Crystal & Symmetry & Theory & Formation energy from the elements [eV per atom] \\
\hline
RaAtF & P4/nmm & r2SCAN+rVV10 & -3.03 \\
Y$_{6}$GaAs$_{2}$Se$_{3}$ & C2/m & DFT-r2SCAN & -1.79 \\
Ba$_{3}$Sr$_{4}$Mg & P4/mmm & DFT-r2SCAN & -0.01 \\
NaCa4F10 & C2/m & DFT-r2SCAN & -3.77 \\
(NH$_{4}$)$_{2}$MoO$_{4}$ & C2/m & r2SCAN+rVV10 & -1.03 \\
BaCa$_{3}$F$_{8}$ & Pm$\bar{3}$m & DFT-r2SCAN & -4.17 \\
Pt$_{6}$GaSi & I$\bar{4}$2m & DFT-r2SCAN & -0.50 \\
La$_{4}$CuSn$_{8}$ & Pmm2 & DFT-r2SCAN & -0.68 \\